Simulation summary

thortveitite-type In<sub>2</sub>Si<sub>2</sub>O<sub>7</sub>; GW (G0W0@PBE); calculated band-gap energy 4.67 eV
CaCdC<sub>2</sub>O<sub>6</sub> [R-3]; GGA-PBE; theoretical density 3.654 g cm⁻³; average nearest-neighbour interatomic distance 1.512 Å; lattice constant a 5.037 Å; c-axis lattice parameter 16.91 Å; ⟨d⟩ from the Ca site to its 6 NNs 2.379 Å
ordered Ge<sub>0.5</sub>Si<sub>0.5</sub>O<sub>2</sub> [C222<sub>1</sub>]; GGA-PBEsol; volume per atom 13.4 Å3/atom
Sn<sub>5</sub>Sb [Cm]; PET-OMAD-S (machine-learned potential) (remark: without LO-TO splitting); highest Γ-point phonon frequency 131 cm-1
ordered Sn<sub>0.5</sub>Si<sub>0.5</sub>O<sub>2</sub> [I4<sub>1</sub>/amd]; PW91; volume per atom 11.2 Å3/atom
Ni<sub>2</sub>CuAl<sub>3</sub> [Pm], -0.75% biaxial strain in the (100) plane; EAM (force field) (remark: doubtful: it relaxed to a cell whose proportions differ from the given one's by over 8%); E(ε) − E(0) 0.621 meV atom⁻¹; avg. in-plane stress (+ = tension) -0.920 GPa
MgFe<sub>3</sub>Se<sub>4</sub> [P-4m2], spins alternating (110) planes; rev-vdW-DF2; mean density of states in a window of roughly ±0.4 eV centred on E<sub>F</sub> 0.664 states/eV per atom; maximum spin magnetic moment on a single atom 2.817 Bohr magnetons; total energy with respect to the ferromagnetically initialised solution -109.1 meV per Fe atom
Ru<sub>3</sub>Rh<sub>2</sub> [C2/m], +2.25% shear strain between [001] and [010]; SevenNet-l3i5 (machine-learned potential); E(ε) − E(0) 1.521 meV atom⁻¹; shear stress component 1.544 GPa
KMgYN2 [P-4m2], at 1 GPa; revPBE+SOC (remark: doubtful); reciprocal of the direction-averaged inverse hole effective mass 2.643 mₑ
CuAu-ordered In<sub>0.5</sub>Ga<sub>0.5</sub>Sb; r²SCAN; lowest optical-branch frequency at the BZ center (negative for an imaginary mode) 41.87 cm-1
MoSe<sub>2</sub>, nanosheet; optB86b-vdW; calculated band-gap energy 1.52 eV
ordered Ga<sub>1.5</sub>Al<sub>0.5</sub>NP [Cm], -2.4% uniaxial strain along [010], other dimensions held; GGA-PBEsol; mean density of states in a window of roughly ±0.2 eV centred on E<sub>F</sub> 0.051 states/eV per atom; E(ε) − E(0) 6.419 meV atom⁻¹; uniaxial stress (+ tensile, − compressive) -5.527 GPa
Hg3SSeTe [Imm2]; Stillinger-Weber (force field); Hill-averaged shear modulus G<sub>H</sub> 17.11 GPa; VRH-averaged elastic modulus E 46.17 GPa; Voigt-Reuss-Hill Poisson ratio ν<sub>VRH</sub> 0.349; polycrystalline P-wave velocity 3.025 km/s; polycrystalline transverse sound velocity 1.455 km/s; Debye temperature from elastic constants 158.9 K
ordered In<sub>0.125</sub>Ga<sub>0.625</sub>Al<sub>0.25</sub>S [P3m1]; PET-OMAD-S+D3(BJ) (machine-learned potential); formation energy per atom -0.75 eV atom⁻¹
MnZnSe2 [P-3m1]; GGA-PBEsol; formation energy per atom -0.31 eV atom⁻¹
MgSe [P63mc], +1.2% shear strain between [11-20] and [1-100]; PET-OMat-S (machine-learned potential); E(ε) − E(0) 0.198 meV atom⁻¹; shear stress component 0.193 GPa
ordered Cd<sub>0.75</sub>Hg<sub>0.25</sub>S<sub>0.5</sub>Se<sub>0.5</sub> [Cm]; GGA-PBE; volume per atom 28.2 Å3/atom
Al2AsSb [P-4m2]; GGA-PBEsol; average electron effective mass 0.13 mₑ
TaMo<sub>3</sub>S<sub>8</sub> [P-6m2]; GFN1-xTB (tight binding); volume per atom 17.6 Å3/atom
Fe<sub>4</sub>CoNi [Pm]; DFT-LDA; calculated band-gap energy 0.00 eV
anatase TiO<sub>2</sub> [I4<sub>1</sub>/amd], -2% biaxial strain in the (001) plane; r²SCAN+D3(BJ); static dielectric constant κ 33.6 [experiment: unstrained TiO2 (anatase, I41/amd): static permittivity = 31 (298 K, at 1 MHz)]
ordered Ge<sub>0.2</sub>Si<sub>0.8</sub> [R3m], -1.5% biaxial strain in the (0001) plane; r²SCAN; calculated band-gap energy 0.58 eV [experiment: Ge0.2Si0.8 (alloy, amorphous): optical gap = 1.62 eV (film, hydrogenated (a-Si1-xGex:H), glow discharge)]
AuPO<sub>2</sub> [R-3m]; r²SCAN (remark: doubtful: it includes the strain energy of another functional's geometry); formation energy per atom -0.21 eV atom⁻¹
Ta<sub>2</sub>Nb<sub>4</sub>C<sub>3</sub> [P-3m1], +1.5% uniaxial strain along [1-100]; rev-vdW-DF2 (remark: doubtful); mean density of states in a window of roughly ±0.2 eV centred on E<sub>F</sub> 0.377 states/eV per atom
TaNiGa<sub>2</sub> [I4/mmm]; GGA-PBE; volume per atom 15.1 Å3/atom
Ru<sub>2</sub>PtNiAl<sub>4</sub> [P4/mmm]; GGA-PBEsol; mean density of states in a window of roughly ±0.2 eV centred on E<sub>F</sub> 0.281 states/eV per atom
Zr<sub>10</sub>Al<sub>3</sub>Sb<sub>3</sub> [P-62m], +2.4% biaxial strain in the (0001) plane, other dimensions held; GGA-PBE; average nearest-neighbour interatomic distance 2.907 Å; distance from antimony to the closest atom in its first coordination shell 2.968 Å; maximum first-shell bond length around antimony 3.415 Å
ordered K<sub>1.5</sub>Li<sub>0.5</sub>O [Pn-3m]; r²SCAN; calculated band-gap energy 2.06 eV
defect chalcopyrite CdAl<sub>2</sub>Te<sub>4</sub> [I-4], +2% uniaxial strain along [100], other dimensions held; PBE0@PBE; calculated band-gap energy 2.87 eV
RuWN<sub>2</sub> [R-3m], on the lattice of TiWN2; GGA-PBEsol; mean density of states in a window of roughly ±0.2 eV centred on E<sub>F</sub> 0.908 states/eV per atom; mean Fermi speed 3.425 10⁵ m/s
cubic Laves phase LaAl2 [Fd-3m]; DFT-LDA; mean density of states in a window of roughly ±0.2 eV centred on E<sub>F</sub> 0.638 states/eV per atom; Hill-averaged shear modulus G<sub>H</sub> 49.36 GPa; VRH-averaged elastic modulus E 120.7 GPa; stiffness matrix element C11 149.2 GPa; stiffness matrix element C12 34.10 GPa; stiffness matrix element C44 44.54 GPa [experiment: C11 = 144 GPa]
ordered Sc<sub>0.5</sub>In<sub>0.5</sub>N [P4/mmm]; r²SCAN (remark: doubtful); reciprocal of the direction-averaged inverse hole effective mass 0.534 mₑ